Task: estimate the r2SCAN+rVV10 result for the (100) face of Mg2Cd3Se2Te3 (Imm2) (4.5 Å thin film).
Answer: E_vac − E_VBM 5.83 eV

Q: What does HSE06 give for the (001) face of magnesium niobium sulfide MgNb2S4 (Pnnm) (8.4 Å thin film)?
A: The E_vac − E_VBM is 4.60 eV.

Task: estimate the sX-LDA result for a (100) thin film of barium zirconium nitride BaZrN2 (approximately 10 Å thick, with Pb on the outermost Ba sites).
Answer: E_vac − E_VBM 4.60 eV

Task: estimate the PBEsol result for the (001) surface of GdBiO4 (P21/c) (11.6 Å film).
Answer: E_vac − E_VBM 5.86 eV

Q: What does MS-B86bl give for the (11-20) face of barium copper selenide BaCu2Se2 (P-3m1) (4.2 Å thin film)?
A: The E_vac − E_VBM is 3.14 eV.

Task: estimate the r2SCAN+rVV10 result for the (100) face of francium silver gold chloride Fr2AgAuCl6 (I4/mmm) (14.5 Å thin film).
Answer: E_vac − E_VBM 6.48 eV

Task: estimate the r2SCAN+rVV10 result for the (100) surface of CdHgOSe (Pca21) (16.7 Å film).
Answer: E_vac − E_VBM 5.57 eV

Task: estimate the SG4 result for the (010) surface of MgSnZn2O4 (Cm) (8.4 Å film) (remark: doubtful: the cells may differ in a second way, such as a distortion that only some of them made, so their differences needn't come from the stated change).
Answer: E_vac − E_VBM 4.05 eV

Q: What does PBEsol give for the (11-20) face of magnesium mercury zinc selenide Mg2HgZn2Se5 (R3m) (4.1 Å thin film)?
A: The E_vac − E_VBM is 5.88 eV.

Task: estimate the r²SCAN result for the (100) face of gallium aluminum phosphide Ga2AlP3 (C2) (11.6 Å thin film).
Answer: E_vac − E_VBM 5.68 eV

Task: estimate the HISS result for the (110) surface of Ga2AsSb (Pmn21) (8.1 Å film).
Answer: E_vac − E_VBM 5.23 eV

Q: What does r2SCAN+D3(BJ)-ATM give for the (010) face of titanium tantalum oxide TiTaO4 (P2/c) (5.6 Å thin film)?
A: The E_vac − E_VBM is 4.31 eV.